| compound | system | theory | remark | ²⁹Si isotropic hyperfine coupling constant [MHz] | ²⁹Si anisotropic hyperfine parameter b (with A∥ = a + 2b) [MHz] |
|---|---|---|---|---|---|
| diamond cubic silicon | carbon–nitrogen complex (C_Si–N_i), charge 0, spin 1/2, about C1 symmetry, nucleus: Si with 4 Si at 2.36 to 2.45 Å, 3.37 Å from the atom with the most spin | DD-PBE0 on HSE06 geometries | the isotropic part lacks core polarization | -68.8 | 2.29 |